DFT results

According to Boltzmann equation in PET-MAD, on a structure that the potential relaxed and DFT didn't, Ag2PbHf3S8 (P4332) (temperature: 300) has a proportion of lattice thermal conductivity due to interband phonon tunnelling at 300 K (Boltzmann transport, machine-learned interatomic potential) of 21.43 %, a fractional four-phonon scattering rate Γ4/Γ_tot of heat-carrying phonons at 300 K from the Boltzmann transport equation (BTE) using an ML interatomic potential of 9.0 %, a thermal-conductivity-weighted median phonon mean free path at 300 K from the BTE with a machine-learning interatomic potential of 85.0 nm, an a-axis lattice thermal conductivity at 300 K (BTE, machine-learned potential) of 1.20 W/mK, a phononic thermal conductivity κph parallel to the crystallographic b axis at 300 K from the BTE with a machine learning potential (MLP) of 1.20 W/mK and a phonon thermal conductivity along the c axis at 300 K from the BTE with an ML potential of 1.20 W/mK. At the Boltzmann equation in PET-MAD, on a structure that the potential relaxed and DFT didn't level, cesium beryllium bismuth arsenide (Cs4BeBiAs) (P2_1/m, monoclinic) (temperature: 300) shows a proportion of lattice thermal conductivity due to interband phonon tunnelling at 300 K (Boltzmann transport, machine-learned interatomic potential) of 27.89 %, a fractional four-phonon scattering rate Γ4/Γ_tot of heat-carrying phonons at 300 K from the Boltzmann transport equation (BTE) using an ML interatomic potential of 25.5 %, a thermal-conductivity-weighted median phonon mean free path at 300 K from the BTE with a machine-learning interatomic potential of 10.5 nm, an a-axis lattice thermal conductivity at 300 K (BTE, machine-learned potential) of 0.33 W/mK, a phononic thermal conductivity κph parallel to the crystallographic b axis at 300 K from the BTE with a machine learning potential (MLP) of 0.30 W/mK and a phonon thermal conductivity along the c axis at 300 K from the BTE with an ML potential of 0.33 W/mK. At the Boltzmann equation in PET-MAD, on a structure that the potential relaxed and DFT didn't level, magnesium beryllium cobalt oxide (MgBeCo4O8) (F-43m, cubic) (temperature: 300) shows a proportion of lattice thermal conductivity due to interband phonon tunnelling at 300 K (Boltzmann transport, machine-learned interatomic potential) of 1.25 %, a fractional four-phonon scattering rate Γ4/Γ_tot of heat-carrying phonons at 300 K from the Boltzmann transport equation (BTE) using an ML interatomic potential of 2.5 %, a thermal-conductivity-weighted median phonon mean free path at 300 K from the BTE with a machine-learning interatomic potential of 57.0 nm, an a-axis lattice thermal conductivity at 300 K (BTE, machine-learned potential) of 28.52 W/mK, a phononic thermal conductivity κph parallel to the crystallographic b axis at 300 K from the BTE with a machine learning potential (MLP) of 28.52 W/mK and a phonon thermal conductivity along the c axis at 300 K from the BTE with an ML potential of 28.52 W/mK. At the Boltzmann equation in PET-MAD, on a structure that the potential relaxed and DFT didn't level, BeGeN2 (I-42d, tetragonal) (temperature: 300) shows a proportion of lattice thermal conductivity due to interband phonon tunnelling at 300 K (Boltzmann transport, machine-learned interatomic potential) of 0.32 %, a fractional four-phonon scattering rate Γ4/Γ_tot of heat-carrying phonons at 300 K from the Boltzmann transport equation (BTE) using an ML interatomic potential of 1.2 %, a thermal-conductivity-weighted median phonon mean free path at 300 K from the BTE with a machine-learning interatomic potential of 250.2 nm, an a-axis lattice thermal conductivity at 300 K (BTE, machine-learned potential) of 75.91 W/mK, a phononic thermal conductivity κph parallel to the crystallographic b axis at 300 K from the BTE with a machine learning potential (MLP) of 75.91 W/mK and a phonon thermal conductivity along the c axis at 300 K from the BTE with an ML potential of 84.33 W/mK.